Formula & Case & Functional & Remark & Average bond length d$_{av}$ of K [Å] & Minimum first-shell bond length R$_{min}$ of K [Å] & K effective coordination number & Maximum displacement d$_{max}$ of K from its ideal site [Å] & Average bond length d$_{av}$ of Nb [Å] & Minimum first-shell bond length R$_{min}$ of Nb [Å] \\
\hline
perovskite KNbO3 & (001) film at -2% biaxial strain, space group P4mm & r²SCAN+rVV10 & not checked against measurements & 2.811 & 2.756 & 11.7 & 0.13 & 1.954 & 1.845 \\